Simulation summary

[r²SCAN+rVV10] Mg2In12Sn10PTe23 in Imm2: shear elastic modulus = 19 GPa, modulus of elasticity in tension = 51 GPa
[r²SCAN+rVV10] ordered Ge0.375Si0.625 in P-3m1: shear elastic modulus = 63 GPa, modulus of elasticity in tension = 154 GPa
[DFT-r2SCAN] Ba2Ir5Ga2 in R-3m: shear elastic modulus = 62 GPa, modulus of elasticity in tension = 164 GPa
[r²SCAN+U] Ac2CoHfO6 in P2_1/c: shear elastic modulus = 66 GPa, modulus of elasticity in tension = 172 GPa